Computed values

Al1 Ba1 Na1 S3 (Pnma, orthorhombic) by r²SCAN shifted to the HSE06 gap => n_∞ 2.04, electronic contribution to the dielectric constant 4.17, RI at 589 nm 2.11, long-wavelength birefringence 0.020, birefringence (λ = 589 nm) 0.023, Abbe's number 23
Cl6 Ga1 Mg1 Sc1 (P-31c, trigonal) by r²SCAN+rVV10 shifted to the HSE06 gap => n_∞ 1.86, electronic contribution to the dielectric constant 3.47, RI at 589 nm 1.91, long-wavelength birefringence 0.007, birefringence (λ = 589 nm) 0.012, Abbe's number 22
Cl6 Li2 Na1 Ti1 (P1, triclinic) by r²SCAN+U shifted to the HSE06 gap => n_∞ 1.76, electronic contribution to the dielectric constant 3.09, RI at 589 nm 1.80, long-wavelength birefringence 0.024, birefringence (λ = 589 nm) 0.029, direct absorption onset at α = 1 μm⁻¹ 2.91 eV
Fr4ZrSe4 (I-42m) by r²SCAN+rVV10 shifted to the HSE06 gap => n_∞ 2.05, electronic contribution to the dielectric constant 4.20, RI at 589 nm 2.16, long-wavelength birefringence 0.014, birefringence (λ = 589 nm) 0.015, Abbe's number 11
Na2BaSnO4 (I-42m) by r²SCAN shifted to the HSE06 gap => n_∞ 1.78, electronic contribution to the dielectric constant 3.17, RI at 589 nm 1.82, long-wavelength birefringence 0.011, birefringence (λ = 589 nm) 0.014, Abbe's number 29
SrCr2PaO8 (I-4m2) by r²SCAN+U shifted to the HSE06 gap => n_∞ 2.14, electronic contribution to the dielectric constant 4.60, RI at 589 nm 2.24, long-wavelength birefringence 0.150, birefringence (λ = 589 nm) 0.163, direct absorption onset at α = 1 μm⁻¹ 3.34 eV
Na2 Se6 Ti1 V2 (P-1, triclinic) by r²SCAN shifted to the HSE06 gap => n_∞ 3.76, electronic contribution to the dielectric constant 14.2, RI at 589 nm 2.63, long-wavelength birefringence 1.824, birefringence (λ = 589 nm) 0.467, direct absorption onset at α = 1 μm⁻¹ 0.70 eV
C₂₀H₁₅BrN₂OS (P-1, triclinic) by r²SCAN+rVV10 shifted to the HSE06 gap => n_∞ 1.86, electronic contribution to the dielectric constant 3.44, RI at 589 nm 1.92, long-wavelength birefringence 0.219, birefringence (λ = 589 nm) 0.249, Abbe's number 16